Simulation summary

HSE06 + transition-state theory with r²SCAN prefactors gives oxygen vacancy in low-density amorphous InGaZnO4 (5.53 g/cm³) (structure 3, 168 atoms per cell) (remark: a learned potential made the glass; not checked against measurements; corrected for the glass's own relaxation) a lg(D / cm² s⁻¹) at 100 °C for q = +2 of -18.6, a lg(D / cm² s⁻¹) at 200 °C for q = +2 of -15.1, a lg(D / cm² s⁻¹) at 300 °C for q = +2 of -12.8 and a lg(D / cm² s⁻¹) at 400 °C for q = +2 of -11.2.